First-principles data

Calculations on cotunnite HfO2 (Pnma) (compare: structure) with RPBE against the same structure yield a DFT-RPBE total energy minus that of the lower structure reported for this attempt of 167 meV per atom.